W2Rh9Zn [P4/mmm], In substituting for Zn, 1 in 4; DFT (r2SCAN); density of states within about 0.4 eV of the Fermi level 0.697 states/eV per atom
Pd5ZnSe [P4/mmm], Co substituting for Pd (12-fold site), 1 in 20; DFT (r2SCAN); density of states within about 0.4 eV of the Fermi level 0.331 states/eV per atom; spin polarisation near the Fermi level -1.98 %; net spin moment of the cell 2.179 μB; largest spin moment on one atom 2.127 μB
NbTi3O8 [C2/m], neutral O interstitial, 36-atom cell; hybrid DFT (HSE06); density of states within about 0.4 eV of the Fermi level 0.176 states/eV per atom
NaRuO3 [C2/m]; TPSS; density of states within about 0.4 eV of the Fermi level 0.497 states/eV per atom
CaPtZnAl2 [I4mm], neutral O interstitial, periodic cell with 25 atoms; DFT-PBEsol; density of states within about 0.4 eV of the Fermi level 0.432 states/eV per atom
Sc8FeCu2 [C2/m], neutral Sc interstitial, periodic cell with 33 atoms; DFT-PBEsol; density of states within about 0.4 eV of the Fermi level 0.883 states/eV per atom
AgCu2Ga2 [P4/mbm], Pt substituting for Cu, 1 in 12; HISS; density of states within about 0.4 eV of the Fermi level 0.165 states/eV per atom
B8 AlP; TASK (remark: doubtful); density of states within about 0.4 eV of the Fermi level 0.074 states/eV per atom
Ti2PdCu2 [P4/nmm], neutral Ti-site vacancy (10-fold site), periodic cell with 40 atoms; DFT (r2SCAN); density of states within about 0.4 eV of the Fermi level 0.562 states/eV per atom
U2Ir2In [P4/mbm], Sn-for-In substitution, 1 out of 6; rVV10; density of states within about 0.4 eV of the Fermi level 2.059 states/eV per atom; spin polarisation near the Fermi level 53.49 %; net spin moment of the cell 17.9 μB; largest spin moment on one atom 1.403 μB
LuCuAs2 [P4/nmm], Mn-for-Cu substitution, 1 out of 8; DFT-PBEsol; density of states within about 0.4 eV of the Fermi level 0.251 states/eV per atom; spin polarisation near the Fermi level 5.16 %; net spin moment of the cell 4.257 μB; largest spin moment on one atom 3.332 μB
Pt7Al [Fm-3m]; rSCAN; density of states within about 0.4 eV of the Fermi level 0.946 states/eV per atom
Pd3In7 [Im-3m], Mg-for-Pd substitution, 1 out of 12; DFT-PBEsol; density of states within about 0.4 eV of the Fermi level 0.230 states/eV per atom
Y2ZrN3 [I4/mmm], neutral O interstitial, periodic cell with 30 atoms; DFT-PBEsol; density of states within about 0.4 eV of the Fermi level 0.140 states/eV per atom
CaCu4P2 [R-3m]; DFT (LDA); density of states within about 0.4 eV of the Fermi level 0.188 states/eV per atom
4H-NbSe2 [P-6m2], As substituting for Se (site 4 of 4), 1 in 24; BEEF-vdW; density of states within about 0.4 eV of the Fermi level 0.769 states/eV per atom
Ti4Nb4Zn [I4/mmm], neutral Zn on the Nb site, periodic cell with 27 atoms; DFT-PBEsol; density of states within about 0.4 eV of the Fermi level 1.164 states/eV per atom
A15 Nb3Bi; DFT-PBEsol; density of states within about 0.4 eV of the Fermi level 0.665 states/eV per atom
MoSi2-type Au2Al, Hg-for-Al substitution, 1 out of 9; r2SCAN+SOC; density of states within about 0.4 eV of the Fermi level 0.240 states/eV per atom
Hf6Zr2N [Fm-3m], Pb-for-Hf substitution, 1 out of 24; DFT-PBEsol; density of states within about 0.4 eV of the Fermi level 1.039 states/eV per atom
Ti5Si4 [P4_12_12], Ge-for-Si substitution (site 2 of 2), 1 out of 16; DFT (LDA); density of states within about 0.4 eV of the Fermi level 0.646 states/eV per atom
Ta7NbN4 [P3m1], O-for-N substitution (site 4 of 4), 1 out of 16; DFT (r2SCAN); density of states within about 0.4 eV of the Fermi level 0.427 states/eV per atom
HfBC [P-6m2]; DFT-PBEsol; density of states within about 0.4 eV of the Fermi level 0.316 states/eV per atom
Li5Tl2 [R-3m], Ag-for-Tl substitution, 1 out of 8; r2SCAN+rVV10; density of states within about 0.4 eV of the Fermi level 0.327 states/eV per atom